Calculated properties

MgPt₃ (Pm-3m, No. 221) / HSE06 / Hill-averaged Poisson ratio 0.304 / polycrystalline longitudinal sound velocity 4.408 km/s / S-wave velocity of the polycrystalline material 2.339 km/s / Debye temperature (elastic) 315.2 K
Ti₃SnC (Pm-3m, No. 221) / r2SCAN / Hill-averaged Poisson ratio 0.431 / polycrystalline longitudinal sound velocity 5.617 km/s / S-wave velocity of the polycrystalline material 1.961 km/s / Debye temperature (elastic) 268.3 K
Ca₃Ir₄Sn₄ (I-43m, No. 217) / PBEsol / Hill-averaged Poisson ratio 0.385 / polycrystalline longitudinal sound velocity 4.074 km/s / S-wave velocity of the polycrystalline material 1.762 km/s / Debye temperature (elastic) 208.4 K
Nb₆IrAu (Pm-3, No. 200) / r2SCAN / Hill-averaged Poisson ratio 0.313 / polycrystalline longitudinal sound velocity 5.447 km/s / S-wave velocity of the polycrystalline material 2.840 km/s / Debye temperature (elastic) 365.2 K
CrSeBr (P3m1, No. 156) / rVV10 / Hill-averaged Poisson ratio 0.276
TaIrNi₄ (F-43m, No. 216) / SevenNet-l3i5 (machine-learned potential) / Hill-averaged Poisson ratio 0.366 / polycrystalline longitudinal sound velocity 5.247 km/s / S-wave velocity of the polycrystalline material 2.410 km/s / Debye temperature (elastic) 351.1 K
PtBiS (P2₁3, No. 198) / PBEsol / Hill-averaged Poisson ratio 0.351 / polycrystalline longitudinal sound velocity 3.732 km/s / S-wave velocity of the polycrystalline material 1.786 km/s / Debye temperature (elastic) 217.7 K
Ti3Ga2N (P4132) / PBEsol / Hill-averaged Poisson ratio 0.238 / polycrystalline longitudinal sound velocity 7.088 km/s / S-wave velocity of the polycrystalline material 4.154 km/s / Debye temperature (elastic) 582.8 K
Pt₂Fe₃Si₂ (C2/m, No. 12) / PBEsol / Hill-averaged Poisson ratio 0.352 / polycrystalline longitudinal sound velocity 5.042 km/s / S-wave velocity of the polycrystalline material 2.410 km/s / Debye temperature (elastic) 348.2 K
Mo₃Cu (Pm-3n, No. 223) / PBEsol / Hill-averaged Poisson ratio 0.315 / polycrystalline longitudinal sound velocity 6.300 km/s / S-wave velocity of the polycrystalline material 3.272 km/s / Debye temperature (elastic) 449.2 K
Zn₆GeO₈ (Fm-3m, No. 225) / rigid-ion Morse (force field) / Hill-averaged Poisson ratio 0.257 / polycrystalline longitudinal sound velocity 6.537 km/s / S-wave velocity of the polycrystalline material 3.739 km/s / Debye temperature (elastic) 580.0 K
SrGa₂O₄ (Fd-3m, No. 227) / MACE-MPA-0 (machine-learned potential) / Hill-averaged Poisson ratio 0.391
Hf₆Al₂N (Fm-3m, No. 225) / PBEsol / Hill-averaged Poisson ratio 0.333 / polycrystalline longitudinal sound velocity 4.240 km/s / S-wave velocity of the polycrystalline material 2.123 km/s / Debye temperature (elastic) 269.6 K
CaCu₃Ge₄O₁₂ (Im-3, No. 204) / PBEsol / Hill-averaged Poisson ratio 0.257 / polycrystalline longitudinal sound velocity 7.850 km/s / S-wave velocity of the polycrystalline material 4.489 km/s / Debye temperature (elastic) 702.1 K
FeCoPt3Ni4 (Cm) / r2SCAN / Hill-averaged Poisson ratio 0.317 / polycrystalline longitudinal sound velocity 5.008 km/s / S-wave velocity of the polycrystalline material 2.594 km/s / Debye temperature (elastic) 372.5 K
Li₈SrCaBi₄ (P2/m, No. 10) / PBEsol / Hill-averaged Poisson ratio 0.181 / polycrystalline longitudinal sound velocity 3.439 km/s / S-wave velocity of the polycrystalline material 2.146 km/s / Debye temperature (elastic) 246.2 K
TiNi₅ (F-43m, No. 216) / SevenNet-l3i5 (machine-learned potential) / Hill-averaged Poisson ratio 0.352 / polycrystalline longitudinal sound velocity 6.390 km/s / S-wave velocity of the polycrystalline material 3.057 km/s / Debye temperature (elastic) 450.3 K
Cs₂MnI₆ (Fm-3m, No. 225) / PBEsol / Hill-averaged Poisson ratio 0.358 / polycrystalline longitudinal sound velocity 1.828 km/s / S-wave velocity of the polycrystalline material 0.861 km/s / Debye temperature (elastic) 85.02 K
RbK₂P (Fm-3m, No. 225) / PBEsol / Hill-averaged Poisson ratio 0.271 / polycrystalline longitudinal sound velocity 3.338 km/s / S-wave velocity of the polycrystalline material 1.870 km/s / Debye temperature (elastic) 196.8 K
YNpH₄ (P4/mmm, No. 123) / LDA / Hill-averaged Poisson ratio 0.300 / polycrystalline longitudinal sound velocity 4.254 km/s / S-wave velocity of the polycrystalline material 2.275 km/s / Debye temperature (elastic) 338.2 K
Sc3ZnO (Pm-3m) / PBEsol / Hill-averaged Poisson ratio 0.202 / polycrystalline longitudinal sound velocity 7.001 km/s / S-wave velocity of the polycrystalline material 4.278 km/s / Debye temperature (elastic) 557.8 K
L12 Pt₃Pb (Pm-3m, No. 221) / HSE06 / Hill-averaged Poisson ratio 0.379 / polycrystalline longitudinal sound velocity 3.706 km/s / S-wave velocity of the polycrystalline material 1.637 km/s / Debye temperature (elastic) 214.1 K
La₂Co₃RhPt₆ (C2/m, No. 12) / PBEsol (remark: not the ground state) / Hill-averaged Poisson ratio 0.317 / polycrystalline longitudinal sound velocity 4.362 km/s / S-wave velocity of the polycrystalline material 2.257 km/s / Debye temperature (elastic) 293.0 K
Ba₂NiSbO₆ (Fm-3m, No. 225) / PBEsol / Hill-averaged Poisson ratio 0.250 / polycrystalline longitudinal sound velocity 6.170 km/s / S-wave velocity of the polycrystalline material 3.563 km/s / Debye temperature (elastic) 504.3 K
SrCaBi2O6 (R3) / MACE-MPA-0 (machine-learned potential) / Hill-averaged Poisson ratio 0.315 / polycrystalline longitudinal sound velocity 4.833 km/s / S-wave velocity of the polycrystalline material 2.510 km/s / Debye temperature (elastic) 332.6 K
Cr3PtAu4 (Cmmm) / r2SCAN (remark: not the ground state) / Hill-averaged Poisson ratio 0.377 / polycrystalline longitudinal sound velocity 3.616 km/s / S-wave velocity of the polycrystalline material 1.609 km/s / Debye temperature (elastic) 211.8 K
Nb₃Te (Pm-3n, No. 223) / PBEsol / Hill-averaged Poisson ratio 0.276 / polycrystalline longitudinal sound velocity 5.726 km/s / S-wave velocity of the polycrystalline material 3.184 km/s / Debye temperature (elastic) 404.9 K
Be₃HgS₄ (P-43m, No. 215) / PBEsol / Hill-averaged Poisson ratio 0.299 / polycrystalline longitudinal sound velocity 5.606 km/s / S-wave velocity of the polycrystalline material 3.002 km/s / Debye temperature (elastic) 390.9 K
rock salt ScS (Fm-3m, No. 225) / r2SCAN / Hill-averaged Poisson ratio 0.269 / polycrystalline longitudinal sound velocity 7.148 km/s / S-wave velocity of the polycrystalline material 4.018 km/s / Debye temperature (elastic) 510.1 K
LiFeCl₄ (I-4, No. 82) / PBEsol (remark: doubtful: two programs disagree under PBEsol) / Hill-averaged Poisson ratio 0.260 / S-wave velocity of the polycrystalline material 1.190 km/s / Debye temperature (elastic) 132.4 K
SrCa3Pt (Pm-3m) / PBEsol / Hill-averaged Poisson ratio 0.264
Ba₄CaTa₃O₁₂ (Im-3m, No. 229) / PBEsol / Hill-averaged Poisson ratio 0.268